Calculated properties

vacancy-ordered double perovskite Cs2TeBr6 by DFT-PBEsol (remark: without LO-TO splitting) → highest optical phonon frequency at Γ 193 1/cm
Hf2Co2SiGe3 (Amm2) by PET-OMat-S (machine-learned potential) (remark: without LO-TO splitting) → highest optical phonon frequency at Γ 469 1/cm
B7NAs6 (I-4m2) by PET-OMat-S (machine-learned potential) (remark: without LO-TO splitting) → highest optical phonon frequency at Γ 785 1/cm
TaIrCu4 (F-43m) by DFT-PBEsol (remark: without LO-TO splitting) → highest optical phonon frequency at Γ 404 1/cm